We ran r²SCAN on interstitial C next to interstitial O in 4H-SiC (space group P63mc) (4H polytype, charge -1, Cs symmetry, further mode above the host's phonon bands: the 2nd highest of 2, largest on a C with 4 Si as neighbours) and found that its ω_harm is 994 cm-1. We ran PBEsol on the band of the Si-H stretch of SiH bonded to three Si (the higher in wavenumber of 2 such; one mode per cell) at the reacting site after the step Si-H* + Hf(MeCp)2Me(OMe) → Si-Hf(MeCp)2(OMe)* + CH4 on H-passivated Si(100)-2×1 surface made up of H–Si–Si–H dimers (1.2 nm² cell) (remark: the product may have lower forms) and found that its average length of the stretching bonds is 1.501 Å. We ran r2SCAN+rVV10 on the reaction O(g) → O(surface) on C54-type TiSi2(001), clean and reconstructed, after O adsorption at 0.6 nm⁻² (1.57 nm² cell) (remark: not checked against measurements; a rebuilt layer, which a real surface needn't reach) and found that its mean reaction energy between zero coverage and this coverage is -7.42 eV. When the aqueous scission of the scandium–nitrogen bond in Sc(OH)F(H2O)-NHSc(OH)2(H2O) (a molecular model for ScN) by HF in the presence of H3O⁺ (3 further explicit waters, etchant at 1 mol/L, its parts already together, a path on which the metal first binds the new group) is calculated with LC-ωPBE-D3(BJ)/SMD//B3LYP-D4 (remark: this method missed its lab check; includes the metal's uptake of water; the metal may hold too few waters; forms with a further bridge, which can be much lower, were left out), the complexation free energy at 25 °C (reactant complex minus separated reactants) is -167.3 kJ mol⁻¹, the relative Gibbs energy of TS1 (Sc-F formation, 25 °C, separated reactants taken as zero) is -133.1 kJ mol⁻¹, the ΔG of the intermediate vs. separated reactants (bond intact, new ligand other than H2O on the metal, 25 °C) is -196.3 kJ mol⁻¹, the ΔG(TS2, Sc–N cleavage + H transfer) vs. separated reactants at 25 °C is -143.1 kJ mol⁻¹ and the G(product complex) − G(separated reactants) at 25 °C is -254.0 kJ mol⁻¹. We ran HISS on V_Ga close to the coherent Al0.5Ga0.5N/GaN(0001) heterointerface, Al0.5Ga0.5N strained to GaN (3.5 Å into the Al0.5Ga0.5N from interface 2, the N face, (000-1), of GaN against Al0.5Ga0.5N, at a site bonded to 4 N) (remark: one site in one model; a broken-symmetry spin state; the same calculation in HSE06 missed its lab check) and found that its effective electron correlation energy, U_eff, of the defect in charge state 0 is 0.28 eV. When an O atom (bonded to 3 In and 1 Zn; 3.10 Å from the defect) at an O vacancy (charge 0; the missing O was bonded to 2 In and 1 Zn; nearest metals In at 1.5 Å, In at 1.9 Å, Zn at 2.1 Å, Zn at 3.6 Å and In at 3.6 Å) in amorphous In-Zn mixed oxide with a molar In-to-Zn ratio of 2:1 is calculated with r²SCAN (remark: not checked against measurements; a learned potential made the glass; includes a lasting rearrangement of the glass; with the core hole its sign may differ), the O 1s binding energy shift without final-state effects, relative to the O average in the defect-free film is -0.04 eV and the initial-state ΔBE(O 1s) vs. the same atom without the defect is -0.19 eV. We ran LDA on nitrogen-doped polar orthorhombic HfO2 (space group Pca2_1), N on 3.12% of anion sites, compensating V_O on 1.56% of O sites ((111) film at +2% biaxial strain, Hf32O61N2 cell, uniform polarization reversal with oxygen crossing the cation planes, through Pbcm) (remark: the same calculation in r2SCAN+rVV10 missed its lab check; real films switch at far lower fields) and found that its intrinsic Ec from the steepest slope of the path (forward) is 23.7 MV/cm and its ideal coercive field from the steepest point of the switching energy profile, backward is 19.6 MV/cm. We ran r2SCAN-D4//ωB97X-D3(BJ) on the gas-phase ligand exchange Rh(Me-amd)(CO)2 + Si2H6 → RhH(CO)2 + CH3NC(CH3)N(CH3)SiH2SiH3 (Me-amd: N,N'-dimethylacetamidinate) (remark: not checked against measurements; the saddle lies below the separated products) and found that its activation enthalpy at 298 K relative to the separated reactants on the singlet surface is 37.7 kJ mol⁻¹. When a C atom (in C12H33HfN4; bonded to 3 H and C; one of 4 alike) of reacted Hf(NEtMe)4 (turned into C12H33HfN4 (with H from the slab, on Ga and O)) on OH-terminated amorphous InGaZnO4 (6.9 OH nm⁻²) (coverage 0.43 per nm²) is calculated with r2SCAN ΔSCF on r2SCAN+rVV10 geometries (remark: its lab check passed, but had no case like this; one small patch, and a learned potential made the glass; the surface is metastable, as it has a lower form; other products may be lower), the C 1s core ionization energy (relative to the vacuum level of the surface with no adsorbate, calibrated using one experimental peak) is 289.68 eV. We ran ωB97X-D3(BJ) on the reactant-side complex (gas-phase protolysis, Al(CH3)2Cl + CH3CH2OH → Al(CH3CH2O)(CH3)2 + HCl) (singlet) and found that its ΔS with respect to the free reactants at 298 K and 1 bar is -165.9 J/(mol K) and its Hirshfeld partial charge summed over the first reactant's atoms is -0.30 e. We ran HISS on a P vacancy near the Al2O3/In-terminated InP(001) interface (2.0 Å into the InP from interface 1, the upper cation-terminated (001) face of InP against Al2O3, at a site bonded to 4 In) (remark: one site in one model; includes a wider rearrangement of the stack; the same calculation in HSE06 missed its lab check) and found that its effective electron correlation energy, U_eff, of the defect in charge state +2 is -1.19 eV. We ran B3LYP-D4/C-PCM on the third transition state in the aqueous cleavage of the Si-O bond of Si(OH)F2-OSi(OH)3 (a cluster model of SiO2) by F⁻ with NH4⁺ (3 further explicit waters, etchant at 1 mol/L, its parts already together, associative path; at this point: 3 H transfers) and found that its silicon–oxygen separation along the bond to the leaving group is 1.823 Å and its abs(ν_imag) is 580 cm-1.